Task: estimate the r²SCAN result for the (010) surface of Ag2TeS3 [Cc] (ending in S over Ag, from the bulk band edges).
Answer: E_vac − E_CBM 4.49 eV